Formula, Symmetry, System, Method, Remark, Substitution energy E_sub [eV]
Ba3Ir4Ge4, I-42m, "cobalt on the iridium site, substituted fraction x = 1/12", PET-OMat-S (machine-learned potential), -, 0.7
K4BeAs2, R-3m, "Se substituting for As, 1 in 8", PBEsol, -, -0.7
ordered Cd0.5Zn0.5S0.5Se0.5, Pmn21, "chlorine on the selenium site, substituted fraction x = 1/8", PBEsol, -, 0.9
SrNiSi2, R-3m, "arsenic on the silicon site, substituted fraction x = 1/16", PBEsol, -, 0.0
LiLaPtSn, F-43m, "silver on the platinum site, substituted fraction x = 1/8", WC, doubtful: it includes the strain energy of another functional's geometry, 1.7
MgCd2Se3, Cm, "phosphorus on the selenium site (site 2 of 6), substituted fraction x = 1/12", r2SCAN+rVV10, doubtful: it includes the strain energy of another functional's geometry, 2.5
Pd6BBi2, Fm-3m, "tin on the bismuth site, substituted fraction x = 1/8", optB88-vdW, doubtful: it includes the strain energy of another functional's geometry, -0.8
Hf2CN, I41/amd, "sulfur on the nitrogen site, substituted fraction x = 1/8", HSE06, doubtful: it includes the strain energy of another functional's geometry, 2.2